- Hf₃Ru₄Zn (space group R-3m), +3% biaxial (0001) strain at constant perpendicular cell length: DFT-r2SCAN mean distance to the closest neighbouring atom 2.681 Å, shortest center-to-vertex distance in the Ru coordination polyhedron 2.659 Å, longest Ru–neighbour distance in the first coordination sphere 3.245 Å
- Ga₃Al₃P₄As₂ (space group P3m1): PBEsol+SOC speed of sound (shear waves, polycrystal) 3.538 km s⁻¹, Debye temperature from elastic constants 423.8 K
- RuCo₇ (space group Pmmm): SevenNet-0 (machine-learned potential) cell volume per atom 11 Å^3/atom
- C₄H₈N₃O₄P (space group P1): r2SCAN+D3(BJ) (remark: doubtful) hole effective mass (harmonic mean over directions) 5.286 mₑ